With DFT-r2SCAN, we obtain for LiYbCu2P2 (P-3m1) a mean Bader atomic volume of lithium of 3.1 Å^3, a mean Bader atomic volume of ytterbium of 14.9 Å^3, a mean Bader atomic volume of copper of 13.5 Å^3 and a mean Bader atomic volume of phosphorus of 21.8 Å^3.

Calculations on monoclinic La6Ga2C (P21/c, No. 14) with DFT-r2SCAN yield a mean Bader atomic volume of lanthanum of 29.6 Å^3, a mean Bader atomic volume of gallium of 36.5 Å^3 and a mean Bader atomic volume of carbon of 17.7 Å^3.

With r2SCAN+rVV10, we obtain for C22H24N4O10 (P-1) a mean Bader atomic volume of carbon of 8.4 Å^3, a mean Bader atomic volume of hydrogen of 5.4 Å^3, a mean Bader atomic volume of oxygen of 17.5 Å^3 and a mean Bader atomic volume of nitrogen of 12.5 Å^3.

With DFT-r2SCAN, we obtain for monoclinic TlMnNpS4 (P21/m, No. 11) a mean Bader atomic volume of thallium of 31.2 Å^3, a mean Bader atomic volume of manganese of 11.2 Å^3, a mean Bader atomic volume of neptunium of 19.4 Å^3 and a mean Bader atomic volume of sulfur of 27.2 Å^3.

With DFT-r2SCAN, we obtain for trigonal Ac3Cu2AlO9 (P-3m1, No. 164) a mean Bader atomic volume of copper of 7.2 Å^3, a mean Bader atomic volume of aluminum of 3.1 Å^3, a mean Bader atomic volume of actinium of 19.2 Å^3 and a mean Bader atomic volume of oxygen of 11.4 Å^3.

Calculations on monoclinic Ba3Br5Cl (C2/c, No. 15) with r2SCAN+rVV10 yield a mean Bader atomic volume of barium of 27.5 Å^3, a mean Bader atomic volume of bromine of 39.6 Å^3 and a mean Bader atomic volume of chlorine of 35.0 Å^3.

Calculations on tetragonal Sr2MnPd4Ge3 (P-4m2, No. 115) with DFT-r2SCAN yield a mean Bader atomic volume of strontium of 18.1 Å^3, a mean Bader atomic volume of manganese of 14.7 Å^3, a mean Bader atomic volume of palladium of 22.2 Å^3 and a mean Bader atomic volume of germanium of 19.4 Å^3.

With DFT-r2SCAN, we obtain for orthorhombic WNiRhPt3 (Cmcm, No. 63) a mean Bader atomic volume of tungsten of 12.9 Å^3, a mean Bader atomic volume of nickel of 10.4 Å^3, a mean Bader atomic volume of rhodium of 14.3 Å^3 and a mean Bader atomic volume of platinum of 16.2 Å^3.

Calculations on tetragonal calcium molybdate (CaMoO4) (I41/amd, No. 141) with DFT-r2SCAN yield a mean Bader atomic volume of calcium of 11.8 Å^3, a mean Bader atomic volume of molybdenum of 10.9 Å^3 and a mean Bader atomic volume of oxygen of 16.7 Å^3.

Calculations on V2Se3S (Pm) with r2SCAN+rVV10 yield a mean Bader atomic volume of vanadium of 9.4 Å^3, a mean Bader atomic volume of selenium of 25.4 Å^3 and a mean Bader atomic volume of sulfur of 22.9 Å^3.

Calculations on FePd2Pt9 (P4/mmm) with DFT-r2SCAN yield a mean Bader atomic volume of iron of 9.3 Å^3, a mean Bader atomic volume of palladium of 13.6 Å^3 and a mean Bader atomic volume of platinum of 16.0 Å^3.

Calculations on orthorhombic Y3ReC3 (Cmcm, No. 63) with DFT-r2SCAN yield a mean Bader atomic volume of yttrium of 14.8 Å^3, a mean Bader atomic volume of rhenium of 22.6 Å^3 and a mean Bader atomic volume of carbon of 16.8 Å^3.